DFT results

a free-standing (111) film of 5 cation layers cut from polar orthorhombic (Pca21) HfO2, polar axis c, at +1.5% biaxial strain, bare
functional: r2SCAN+rVV10
remark: not checked against measurements
polar displacement in the film's middle as a share of the bulk's (along the bulk's direction): 78 %
polar displacement of the cations relative to the anions in the film's middle (in-plane magnitude): 0.216 Å
polar displacement of the cations relative to the anions in the film's middle (toward the positive face): 0.062 Å